Calculated properties

With vdW-DF3-opt1, we obtain for MgZrIrAl (F-43m) (remark: doubtful: it includes the strain energy of another functional's geometry) a ΔEf of -0.7 eV/atom.
With PET-OMAD-S (machine-learned potential), we obtain for Rh4Pt5 (I4/mmm) a ΔEf of 0.0 eV/atom.
With r2SCAN+SOC, we obtain for Ca8AuBi5 (I-4) a ΔEf of -1.0 eV/atom.
With GAM, we obtain for Ca2CuF8 (C2/m) (remark: doubtful: it includes the strain energy of another functional's geometry) a ΔEf of -2.5 eV/atom.
Calculations on Nb2Ru (P-3m1) with BLYP (remark: doubtful: it includes the strain energy of another functional's geometry) yield a ΔEf of -0.2 eV/atom.
With BEEF-vdW, we obtain for Zr2VTe4 (C2/m) (remark: doubtful: it includes the strain energy of another functional's geometry) a ΔEf of -0.7 eV/atom.
With SevenNet-0 (machine-learned potential), we obtain for Sr-åkermanite (strontium magnesium disilicate) (P-421m) a ΔEf of -3.0 eV/atom. In experiments on it, the formation enthalpy is -3.3309 eV/atom (298 K).
Calculations on NaLiZnTe2 (P3m1) with LDA (remark: doubtful: it includes the strain energy of another functional's geometry) yield a ΔEf of -0.7 eV/atom.
Calculations on Pt5Se4 (P21/c) with PBEsol yield a ΔEf of -0.3 eV/atom. In experiments on it, the formation enthalpy is -265.4 kJ/mol (298 K).
Calculations on V2MoAl (Ama2) with r²SCAN yield a ΔEf of -0.2 eV/atom.
Calculations on Rb2Pt4Se3S3 (P1) with r²SCAN yield a ΔEf of -0.8 eV/atom.
Calculations on CsTiTe2 (C2/c) with LDA (remark: doubtful: it includes the strain energy of another functional's geometry) yield a ΔEf of -0.8 eV/atom.
With PBEsol, we obtain for Ta12Sn3Au (Fm-3) a ΔEf of -0.1 eV/atom.
Calculations on Ni4AgAuSn8 (C2/m) with PBEsol yield a ΔEf of -0.2 eV/atom.
With vdW-DF-C09, we obtain for ZnCdHg2Te4 (P-42m) (remark: doubtful: it includes the strain energy of another functional's geometry) a ΔEf of -0.2 eV/atom.
Calculations on Ta3Mo3C5N (P2) with HSE06 yield a ΔEf of -0.3 eV/atom.
Calculations on Sc2FeIn (P4/mmm) with PBEsol yield a ΔEf of -0.4 eV/atom.
With MACE-MPA-0 (machine-learned potential), we obtain for Zr2V3Pt (P63/mmc) a ΔEf of -0.4 eV/atom.
With PBEsol, we obtain for ZrNbNO3 (P21) a ΔEf of -2.6 eV/atom.
Calculations on CdHg2SeTe2 (Cmc21) with PET-OMAD-S+D3(BJ) (machine-learned potential) yield a ΔEf of -0.2 eV/atom.
With optB88-vdW, we obtain for MgLi2SiSe2S2 (C2) a ΔEf of -1.3 eV/atom.
With RPA@r2SCAN, we obtain for TiAuCu2 (Fm-3m) a ΔEf of -0.2 eV/atom.
With r²SCAN, we obtain for NiPdIr4Si4 (C2/m) a ΔEf of -0.6 eV/atom.
With PBEsol, we obtain for Ta4VMo (P4/mmm) a ΔEf of -0.1 eV/atom.
Calculations on CsKZn2As2 (P-3m1) with PBEsol yield a ΔEf of -0.4 eV/atom.
Calculations on Ca3MgSO3 (Amm2) with r²SCAN yield a ΔEf of -2.7 eV/atom.
Calculations on Ba2Na2SeSF2 (Imma) with r²SCAN yield a ΔEf of -2.6 eV/atom.
Calculations on AgPdAu2Sn16 (P2) with r²SCAN yield a ΔEf of 0.0 eV/atom.
Calculations on BaCu2O2 (I41/amd) with r²SCAN yield a ΔEf of -1.5 eV/atom.
Calculations on Ni12ZnSb3 (P4/mmm) with r²SCAN yield a ΔEf of -0.1 eV/atom.
With r2SCAN+rVV10, we obtain for IrCo2Ni2Al5 (P4mm) (remark: doubtful: it includes the strain energy of another functional's geometry) a ΔEf of -0.7 eV/atom.
Calculations on SrPbTa2O7 (C2) with SevenNet-l3i5 (machine-learned potential) yield a ΔEf of -2.6 eV/atom.